Calculated properties

Q: What does OFR2 give for AgBiSb2Te4 (I4/mmm, No. 139) (remark: doubtful: it includes the strain energy of another functional's geometry)?
A: The formation energy referenced to the I4/mmm phases of AgSb3Te4 and AgBi3Te4 is -1.355 meV/atom.